HSE06 at r2SCAN's lattice gives N on a lattice site adjacent to As on a lattice site in diamond (carbon) (Cs geometry, charge q = 0) (remark: further local modes may be missing) an average distance between the defect N atom and 2 neighboring C atoms of 1.375 Å.